According to rev-vdW-DF2 on r2SCAN+rVV10 geometries, single Cu atom on free-standing ML 1H-WS₂ with an in-plane S divacancy, both vacancies in the top face at adjacent sites (remark: not checked against measurements) has a top-to-bottom penetration barrier (Eb) from the as-landed adsorbed state of 4.27 eV and an Ea for penetration of the sheet from below, from the landing site of 3.04 eV.
At the rev-vdW-DF2 on r2SCAN+rVV10 geometries level, single Fe atom on freestanding h-BN monolayer with a 21.8° tilt grain boundary of pentagon-heptagon (5-7) pairs containing N-N bonds (remark: not checked against measurements; a trap on the path costs more to leave; from below, a trap on the path costs more to leave) shows a top-to-bottom penetration barrier (Eb) from the as-landed adsorbed state of 0.86 eV and an Ea for penetration of the sheet from below, from the landing site of 0.94 eV.
At the HSE06+rVV10 on r2SCAN+rVV10 geometries level, isolated Cr atom on a suspended pristine 1H-WS₂ monolayer (remark: not checked against measurements; assumes that the spin changes freely) shows an out-of-plane migration barrier through the layer from the landing site of 4.26 eV.
At the r2SCAN+rVV10 level, one Re atom on a free-standing 1H-MoS₂ monolayer with a top-bottom S vacancy pair at the closest possible separation (remark: not checked against measurements; leaving the opening costs more) shows an out-of-plane migration barrier through the layer from the landing site of 2.30 eV.
According to rev-vdW-DF2 on r2SCAN+rVV10 geometries, Mg/1T-PtSe₂ monolayer with one upper-face Se monovacancy (one Mg atom, no substrate) (remark: not checked against measurements; assumes that the spin changes freely; leaving the opening costs more) has a top-to-bottom penetration barrier (Eb) from the as-landed adsorbed state of 1.32 eV and an Ea for penetration of the sheet from below, from the landing site of 0.96 eV.
According to rev-vdW-DF2, one W atom on a free-standing 1H-NbS₂ monolayer with a top-bottom S vacancy pair at the closest possible separation (remark: not checked against measurements) has an out-of-plane migration barrier through the layer from the landing site of 2.15 eV.
According to r2SCAN+rVV10, single Ir atom on a freestanding h-BN sheet, one layer thick, with one N atom removed (remark: not checked against measurements; leaving the opening costs more) has a top-to-bottom penetration barrier (Eb) from the as-landed adsorbed state of 4.12 eV and an Ea for penetration of the sheet from below, from the landing site of 4.12 eV.
At the r2SCAN+rVV10 level, Cd single atom on freestanding graphene with a V6 hole (one C6 ring removed) edged by 6 substitutional N atoms (remark: not checked against measurements; the atom falls into the opening, which then holds it; a hop in from further out wasn't calculated; leaving the opening costs more) shows an out-of-plane migration barrier through the layer from the landing site of 0.00 eV.
According to RPBE on r2SCAN+rVV10 geometries, one Ag atom on a free-standing trigonal-prismatic (1H) MoSe₂ monolayer with two adjacent Se top-bottom pairs missing (remark: not checked against measurements; leaving the opening costs more) has an out-of-plane migration barrier through the layer from the landing site of 1.01 eV and a through-sheet diffusion barrier from the deepest site of 1.21 eV.
According to r2SCAN+rVV10, one W atom on an unsupported 1H-MoS₂ monolayer in which a single Mo is replaced with Re (remark: not checked against measurements; a trap on the path costs more to leave) has an out-of-plane migration barrier through the layer from the landing site of 2.68 eV.
At the HSE06+rVV10 on r2SCAN+rVV10 geometries level, single Ru atom on free-standing ML 1T-PtS₂ with a top-bottom S vacancy pair at the shortest possible separation (remark: not checked against measurements; the empty opening is metastable; a trap on the path costs more to leave; assumes that the spin changes freely; leaving the opening costs more) shows an out-of-plane migration barrier through the layer from the landing site of 1.27 eV.
According to r2SCAN+rVV10, one Ir atom on free-standing monolayer 1H-MoSe2 with one Se vacancy in the upper face (remark: not checked against measurements; from below, a trap on the path costs more to leave) has a top-to-bottom penetration barrier (Eb) from the as-landed adsorbed state of 3.16 eV and an Ea for penetration of the sheet from below, from the landing site of 0.41 eV.
According to HSE06+rVV10 on r2SCAN+rVV10 geometries, isolated Re atom on a suspended pristine 1H-MoTe₂ monolayer (remark: not checked against measurements; a trap on the path costs more to leave) has an out-of-plane migration barrier through the layer from the landing site of 0.04 eV.
At the r2SCAN+rVV10 level, one Re atom on a free-standing graphene membrane from which one C atom has been removed (remark: not checked against measurements; assumes that the spin changes freely; leaving the opening costs more) shows an out-of-plane migration barrier through the layer from the landing site of 3.68 eV.
According to RPBE on r2SCAN+rVV10 geometries, an isolated Mo atom on suspended defect-free graphene, strained 4% biaxially in tension (remark: not checked against measurements; assumes that the spin changes freely) has an out-of-plane migration barrier through the layer from the landing site of 4.93 eV.
At the r2SCAN+rVV10 on rev-vdW-DF2 geometries level, isolated Ir atom on a suspended pristine 1H-NbS₂ monolayer (remark: not checked against measurements; a trap on the path costs more to leave; noisy, as this method makes the sheet falsely magnetic) shows an out-of-plane migration barrier through the layer from the landing site of 2.21 eV.